Computed values

rhombohedral Fe2Co2Sr4O11 [R-3m]
functional: r²SCAN
largest atomic moment: 3.62 μB
magnetisation: 0.00 T
lead of parallel spins over the best other order: -308 meV per magnetic atom

monoclinic Ga2Ru3W [C2/m], no spin
functional: r²SCAN
density: 12.41 g/cm³
cohesive energy: 5.73 eV/atom
states at Fermi level: 0.064 per eV per atom

rhombohedral Co2Rb2O5 [R32]
functional: r²SCAN+U
net magnetic moment: 0.00 μB/atom

trigonal Al2CaGe2 [P-3m1]
functional: HSE
theoretical band gap: 0.00 eV

monoclinic TiSe2S [P2_1/m]
functional: r²SCAN+rVV10
net magnetic moment: 0.00 μB/atom

triclinic CsHSO4 [P1]
functional: r²SCAN
energy above competing phases: 7 meV/atom

orthorhombic InNi2La [Pmma]
functional: r²SCAN
volume: 19.3 Å³/atom

orthorhombic GdBaLiTe3 [Cmcm]
functional: GGA-PBE
largest atomic moment: 6.91 μB
magnetisation: 0.00 T
lead of parallel spins over the best other order: -3 meV per magnetic atom

monoclinic OsGaPb2O6 [C2/m]
functional: r²SCAN
volume: 12.2 Å³/atom

orthorhombic FeC2N4H2 [Pnnm]
functional: r²SCAN
density: 2.38 g/cm³
energy above competing phases: 175 meV/atom
cohesive energy: 4.83 eV/atom

CaBe2N2 [I4/mcm]
functional: HSEsol
theoretical least direct gap: 3.78 eV
density: 2.80 g/cm³
energy above competing phases: -86 meV/atom

hexagonal W3Si6C6N14 [P-62m]
functional: r²SCAN+rVV10
formation energy: -0.77 eV/atom

cubic ZnPd2Lu [Fm-3m]
functional: GGA-PBE
net magnetic moment: 0.00 μB/atom

KNiO2 [C2/m], double counting: following, kelvin: 600
functional: PBEsol+DMFT at 600 K
magnetic ions' share of the states at the poorer edge of that gap: 49 %

C15 W2Zr
functional: r²SCAN
density: 13.71 g/cm³
energy above competing phases: -135 meV/atom
cohesive energy: 7.34 eV/atom
states at Fermi level: 0.39 per eV per atom
lab value: density = 14.31 g/cm³ (Cu2Mg type)

orthorhombic AgCs2Cl4 [Cmmm]
functional: HSE06 with spin-orbit coupling
excess of the least direct gap over the band gap by HSE06 with spin-orbit coupling: 0.10 eV
narrowing of HSE06's band gap by spin-orbit coupling: 0.00 eV

CsMnCrF6 [F-43m]
functional: GGA-PBE
largest atomic moment: 4.21 μB
magnetisation: 0.65 T
lead of parallel spins over the best other order: 11 meV per magnetic atom

CuAuS4 [P21/m]
functional: r²SCAN+rVV10
formation energy: -0.05 eV/atom

orthorhombic NaCl·H2O [Pmma]
functional: r²SCAN+rVV10
theoretical band gap: 5.72 eV

trigonal Ir3FeSc2 [P-3m1]
functional: GGA-PBE
volume: 15.7 Å³/atom

hcp Co [P63/mmc]
functional: GGA-PBE
density: 9.01 g/cm³
energy above competing phases: 0 meV/atom
cohesive energy: 5.02 eV/atom
states at Fermi level: 0.86 per eV per atom
lab value: density = 8.9 g/cm³ (α, hcp, 293 K), cohesive energy = 439 kJ/mol, or 4.55 eV per atom (heat of atomization)

AgI [Fm-3m]
functional: an optimally tuned hybrid (PBE-based, with a spin-orbit correction)
theoretical excess of the least direct gap over the band gap, by the optimally tuned hybrid: 1.81 eV

triclinic TiLi2SiO5 [P1]
functional: r²SCAN
bulk modulus: 91 GPa

orthorhombic Ca2BaF6 [Immm]
functional: r²SCAN
centre of the filled Ba p states: -8.02 eV